Calculated properties

When ZrFeRhGa (F-43m) is calculated with DFT-PBEsol (remark: without LO-TO splitting), the highest Γ-point phonon frequency is 229 cm^-1.
When La3NbO7 (Pnma) is calculated with DFT-r2SCAN (remark: without LO-TO splitting), the highest Γ-point phonon frequency is 821 cm^-1.
When In₃Al₄AsSb₆ (R3m, #160) is calculated with PET-OMAD-S (machine-learned potential) (remark: without LO-TO splitting), the highest Γ-point phonon frequency is 323 cm^-1.
We ran DFT-HSE06 on Rh₄NiSi₂ (R-3m, #166) (remark: without LO-TO splitting) and found that its highest Γ-point phonon frequency is 331 cm^-1.
When Mo3Ga4 (Immm) is calculated with PET-OMat-S (machine-learned potential) (remark: without LO-TO splitting), the highest Γ-point phonon frequency is 253 cm^-1.
We ran PET-MAD-S 1.6 (machine-learned potential) on CsKBi₃ (Fmmm, #69) (remark: doubtful: it relaxed to a cell whose proportions differ from the given one's by over 8%; without LO-TO splitting) and found that its highest Γ-point phonon frequency is 132 cm^-1.
We ran DFT-r2SCAN on ZrIr₂Si₂ (I4/mmm, #139) (remark: without LO-TO splitting) and found that its highest Γ-point phonon frequency is 569 cm^-1.
We ran MACE-MPA-0 (machine-learned potential) on W₂MoCo (R-3m, #166) (remark: without LO-TO splitting) and found that its highest Γ-point phonon frequency is 196 cm^-1.
When NbCo₂NiSi₅ (P3m1, #156) is calculated with MACE-MPA-0 (machine-learned potential) (remark: without LO-TO splitting), the highest Γ-point phonon frequency is 346 cm^-1.
We ran SevenNet-0 (machine-learned potential) on FeRhPtNi (Pmmm, #47) (remark: without LO-TO splitting) and found that its highest Γ-point phonon frequency is 211 cm^-1.
We ran DFT-r2SCAN on TaFeAs (P-62m, #189) (remark: doubtful: it relaxed to a cell whose proportions differ from the given one's by over 8%; without LO-TO splitting) and found that its highest Γ-point phonon frequency is 293 cm^-1.
When Mn4NiC2As (P-6m2) is calculated with PET-OMat-S (machine-learned potential) (remark: without LO-TO splitting), the highest Γ-point phonon frequency is 590 cm^-1.
We ran MACE-MPA-0 (machine-learned potential) on TiCo (Pm-3m) (remark: not the ground state; without LO-TO splitting) and found that its highest Γ-point phonon frequency is 158 cm^-1.
We ran B3LYP on LiLuNiSi (F-43m, #216) (remark: without LO-TO splitting) and found that its highest Γ-point phonon frequency is 388 cm^-1.
When Ca3ZnO4 (Amm2) is calculated with MACE-MPA-0 (machine-learned potential) (remark: without LO-TO splitting), the highest Γ-point phonon frequency is 477 cm^-1.
We ran SevenNet-0 (machine-learned potential) on MgTi₃Ir₄ (R-3m, #166) (remark: without LO-TO splitting) and found that its highest Γ-point phonon frequency is 254 cm^-1.
We ran PET-OMat-S (machine-learned potential) on Cd₂GeSiN₄ (I-42m, #121) (remark: without LO-TO splitting) and found that its highest Γ-point phonon frequency is 722 cm^-1.
When CdZnTe₂ (R3m, #160) is calculated with optB88-vdW (remark: without LO-TO splitting), the highest Γ-point phonon frequency is 174 cm^-1.
We ran SOGGA on Ag₂CdS₂ (P2₁/c, #14) (remark: without LO-TO splitting) and found that its highest Γ-point phonon frequency is 321 cm^-1.
We ran DFT-PBEsol on AuIn₂ (Fm-3m, #225) (remark: without LO-TO splitting) and found that its highest Γ-point phonon frequency is 121 cm^-1.
We ran DFT-PBEsol on KHI₂ (R-3m, #166) (remark: without LO-TO splitting) and found that its highest Γ-point phonon frequency is 869 cm^-1.
We ran DFT-HSE06 on ZrPd5Zn (P4/mmm) (remark: without LO-TO splitting) and found that its highest Γ-point phonon frequency is 237 cm^-1.
We ran PET-OMat-S (machine-learned potential) on SnGe7SeTe7 (Cm) (remark: without LO-TO splitting) and found that its highest Γ-point phonon frequency is 178 cm^-1.
We ran DFT-r2SCAN on cubic Laves phase ZrCo₂ (remark: without LO-TO splitting) and found that its highest Γ-point phonon frequency is 305 cm^-1.